First-principles data

According to DFT-PBEsol, Hf₅MnRh₄ [#123] has a cell volume per atom of 17 A^3/atom. At the PET-OMAD-S (machine-learned potential) level, InSc₂CSn [#123] shows a cell volume per atom of 18 A^3/atom. At the WC level, Ba3Sr3Pb2SbGe3 [C2] (+1% biaxial strain in the (010) plane) shows an average DOS within approximately ±0.4 eV of the Fermi level of 0.518 states/eV per atom. At the DFT (LDA) level, LiGa₆Al [#123] (at 10 GPa) shows an average DOS within approximately ±0.2 eV of the Fermi level of 0.307 states/eV per atom. At the PET-OMat-S (machine-learned potential) level, La3CuHfS7 [P63] (remark: doubtful: it relaxed to a cell whose proportions differ from the given one's by over 8%) shows a single-crystal elastic constant C44 of 16.72 GPa, an isotropic Poisson ratio (VRH) of 0.356, a longitudinal acoustic velocity (polycrystalline average) of 3.828 km/s, a transverse acoustic velocity v_T in polycrystalline form of 1.808 km/s and a θ_D^el of 209.8 K. At the PBEsol+SOC level, FePt₂Zn [#123] (ε_biax = +2.4% in the (001) plane) shows a net magnetization of 0.9 μB per atom. At the DFT-r2SCAN level, CaBi₂O₆ [#162] (+1% (101̄0) biaxial strain, out-of-plane dimension fixed) shows a calculated smallest valence-to-conduction band gap at the same k-point of 1.692 eV. According to PET-OMat-S (machine-learned potential), SrAg2Ga3 [P6/mmm] has a single-crystal elastic constant C44 of 26.37 GPa, an isotropic Poisson ratio (VRH) of 0.314, a longitudinal acoustic velocity (polycrystalline average) of 3.648 km/s, a transverse acoustic velocity v_T in polycrystalline form of 1.899 km/s and a θ_D^el of 229.3 K. At the DFT-r2SCAN level, SrSnS₃ [#221] shows a bulk modulus of 63 GPa. According to DFT-r2SCAN, FeMnCo₂Pt₈ [#162] has an average DOS within approximately ±0.4 eV of the Fermi level of 0.848 states/eV per atom, a spin polarization P close to the Fermi level of -32.91 % and a maximum site-projected spin moment of 3.913 μB. At the OFR2 level, NbCu₇ [#225] (ε_biax = +1.6% in the (001) plane) (remark: doubtful) shows a net magnetization of 0.2 μB per atom. According to evGW0@PBEsol, Cs2CaCd2S4 [C2/m] has a calculated smallest valence-to-conduction band gap at the same k-point of 3.300 eV. At the MACE-MPA-0 (machine-learned potential) level, Co₂Mn [#140] (remark: without LO-TO splitting) shows a top zone-centre optical mode of 283 cm-1. According to DFT-HSE06, Co₃Pd₅ [#25] (remark: doubtful: the cell isn't fully relaxed) has a calculated bandgap energy of 0.0 eV. At the DFT-r2SCAN level, CoRhAs2 [Pmn21] shows a ΔE_f of -0.3 eV atom⁻¹. At the DFT-r2SCAN level, PbHg3Se3Te [Pmm2] shows a cell volume per atom of 34 A^3/atom. According to revM06, Cs₂TlAlCl₆ [#225] has a calculated smallest valence-to-conduction band gap at the same k-point of 6.831 eV. According to PET-OMat-S (machine-learned potential), TaNi₂Al₃ [#123] has a bulk modulus of 159 GPa. At the MACE-MPA-0 (machine-learned potential) level, V₄Cd₅O₁₂ [#15] shows an isotropic shear modulus μ (Hill approximation) of 42.02 GPa, a Young's modulus E in the Hill approximation of 114.2 GPa, an isotropic Poisson ratio (VRH) of 0.359, a longitudinal acoustic velocity (polycrystalline average) of 5.749 km/s, a transverse acoustic velocity v_T in polycrystalline form of 2.695 km/s and a θ_D^el of 383.2 K. At the DFT-HSE06 level, Ag₃NbS₃Te [#160] shows a cell volume per atom of 30 A^3/atom. According to SevenNet-l3i5 (machine-learned potential), CsErCdTe3 [Cmcm] (+1.5% uniaxial strain along [001]) has a strain energy of 0.964 meV/atom and a stress along the uniaxial loading direction (positive for tension) of 0.525 GPa. At the DFT-PBEsol level, CrNi₂ [#69] shows a net magnetization of 0.0 μB per atom. At the DFT-r2SCAN level, Si₅GeC₄ [#44] (uniaxial [100] strain of +2%, laterally clamped) shows a calculated bandgap energy of 0.0 eV. According to LAK, CaTiSeO₆ [#163] (remark: doubtful: it includes the strain energy of another functional's geometry) has an energy relative to the P312 ordering of -3.954 meV/atom.